DFT results

r2SCAN predicts that BiLiOSe (space group P4/nmm) (-1.5% biaxial strain parallel to (001)) has a strain perpendicular to the (001) plane of 1.294 %.